DFT results

BrClHPu (space group R3m) was studied in r²SCAN+rVV10, where its magnetic moment equals 0.00 μB/atom.
Cr on V's site in SrV2O6 (space group C2/m) was studied in r²SCAN with HSE06 band edges (remark: The perfect crystal gains by a distortion that a defect or a carrier set off in another calculation, so it is probably unstable at 0 K, and these numbers are for the undistorted form), where its ZPL (h⁺ capture at q = 0) equals 2.01 eV, its Franck–Condon shift for hole capture at charge 0 equals 0.95 eV, its mean phonon energy Eph for capture of a hole by the 0 charge state equals 73 meV, its classical barrier ΔEb for non-radiative hole capture in the 0 charge state equals 0.30 eV, its emission peak energy for radiative hole capture in charge state 0 equals 1.06 eV and its PL band width W(300 K) for hole capture by the 0 state equals 0.66 eV.
Within r²SCAN with HSE06 band edges, potassium on the barium site in barium hexafluorogermanate (space group R-3m) (remark: further charges may be stable) is found to have an ε(0/-1) − Ev of 2.03 eV and an Ec − ε(0/-1) of 6.54 eV.
Within DFT-r2SCAN, a (110)-oriented Cu3Au-type Ir3Ta surface (outermost layer a half layer of Ir, subsurface TaIr) is found to have a mean in-plane tensile surface stress of 1.7 N/m.
a (011)-oriented nickel oxalate surface (space group P21/c) (outermost layer O, subsurface O and C, from the bulk band edges) was studied in DFT-HSE06, where its electron affinity χ equals 4.01 eV.
Within DFT-r2SCAN, Ti2WO6 (space group P-31m) is found to have an average volume per atom of 10.5 Å³ per atom.
Within r²SCAN with HSE06 band edges, Ti on Ta's site in Ag2Ta4O11 (space group R-3c) (site 18e at 0.36 0 0.25) (remark: further charges may be stable) is found to have a no. of unpaired e⁻ (charge 0) of 1 and a no. of unpaired e⁻ (charge -1) of 0.00.
Within DFT-HSE06, zinc on the aluminum site neighboring germanium on the aluminum site in corundum (alumina) (remark: some electrons of Ge_Al–Zn_Al(-4) may be the host's own; Ge_Al–Zn_Al(-4) may not be converged; shallow levels aren't counted) is found to have a most negative thermodynamically stable charge state of -4 e.